DFT results

| crystal | symmetry | case | theory | remark | substitution energy E$_{sub}$ [eV] |
|---|---|---|---|---|---|
| Cd$_6$ZnSTe$_6$ | No. 1 | substitutional Cu on the Cd site (site 3 of 6), 1 out of 12 | DFT-PBEsol | - | 1.12 |
| akimotoite (magnesium metasilicate) | - | substitutional As on the Mg site, 1 out of 8 | r2SCAN+rVV10 | - | 9.34 |
| pyrite-type palladium pernitride | No. 205 | substitutional Li on the Pd site, 1 out of 16 | DFT (r2SCAN) | doubtful | -1.85 |
| 6H-perovskite NaBa$_3$Ru$_2$O$_9$ | - | substitutional Mn on the Ru site, 1 out of 4 | vdW-DF2 | not the ground state; doubtful: it includes the strain energy of another functional's geometry | -2.55 |
| Zr$_3$TiSeTe$_7$ | No. 156 | substitutional I on the Te site (site 6 of 7), 1 out of 21 | DFT (LDA) | doubtful: it includes the strain energy of another functional's geometry | -0.60 |
| Ga3Al2BAs6 | P1 | Cd substituting for Al (site 1 of 2), 1 in 4 | r2SCAN+D3(BJ)+SOC | doubtful: it includes the strain energy of another functional's geometry | 1.65 |
| MgHg3Se4 | I-42m | In substituting for Hg (site 1 of 2), 1 in 12 | DFT (LDA) | doubtful: it includes the strain energy of another functional's geometry | -0.34 |
| Mn$_2$Ge | No. 194 | substitutional Ga on the Mn site (11-fold site), 1 out of 24 | DFT (r2SCAN) | - | 1.08 |
| Nb$_2$WSi$_3$C$_6$ | No. 156 | substitutional As on the C site (site 1 of 6), 1 out of 24 | hybrid DFT (HSE06) | - | 2.06 |
| SrTi$_4$O$_8$ | No. 166 | substitutional La on the Sr site, 1 out of 4 | DFT (LDA) | doubtful: it includes the strain energy of another functional's geometry | -0.51 |
| tricalcium silicate (Ca$_3$SiO$_5$) | No. 186 | substitutional F on the O site (site 3 of 3), 1 out of 20 | DFT (r2SCAN) | - | 2.10 |
| AlN | Fm-3m | Ag substituting for Al, 1 in 27 | DFT (r2SCAN) | - | 8.46 |
| Ir$_6$InAl | No. 123 | substitutional Pd on the Ir site (next to 4 In and 8 Ir), 1 out of 24 | DFT-PBEsol | - | -0.63 |
| wolframite-type InVO4 | P2/c | Sb substituting for In, 1 in 4 | r2SCAN+rVV10 | - | 1.62 |
| Ba$_2$YInSe$_5$ | No. 4 | substitutional Bi on the Se site (next to 1 Y), 1 out of 20 | DFT-PBEsol | - | 3.37 |
| delafossite copper aluminum oxide | No. 166 | substitutional Bi on the Cu site, 1 out of 13 | vdW-DF-cx | doubtful: it includes the strain energy of another functional's geometry | 1.66 |